Calculated properties

Lu4O5 in I4cm was studied in r2SCAN, where its computed VBM–CBM gap equals 0.40 eV.

Mg3O2 in P-3m1 was studied in r2SCAN, where its density equals 2.98 g/cm3, its E_hull (compound itself excluded from the hull) equals 37 meV atom⁻¹, its cohesive energy (E_coh) equals 4.50 eV atom⁻¹ and its density of states at the Fermi level equals 0.08 per eV per atom.

Within r2SCAN+U, CuO2Ti in C2/m is found to have a largest local moment of 0.70 Bohr magnetons, a saturation magnetic polarisation Js of 0.00 T and a min(E_non-FM) − EFM of -14 meV per magnetic atom.

ScInN2 in P4/mmm was studied in r2SCAN, where its volume equals 12.0 A^3/atom.

Within PBEsol+DMFT at 600 K with a fixed double counting, Nb4Te8Ti in P6_3/mmc (double counting: fixed, kelvin: 600) is found to have a spectral weight on magnetic ions normalised to the total at the poorer edge of the DMFT energy gap, assigned 0 if there is no gap or a broad band sets it of 0.00 %.

GdO6Sc3 in P2_1/c was studied in r2SCAN (remark: the magnetic order is undecided), where its total magnetic moment per atom equals 0.70 μB/atom.

Within r2SCAN, AlNbO3 in P6_3/mmc is found to have a density of 5.46 g/cm3, an E_hull (compound itself excluded from the hull) of 107 meV atom⁻¹, a cohesive energy (E_coh) of 6.55 eV atom⁻¹ and a density of states at the Fermi level of 0.18 per eV per atom.

Within r2SCAN+rVV10, ZrO(C2O4) in Cccm is found to have a total magnetic moment per atom of 0.00 μB/atom.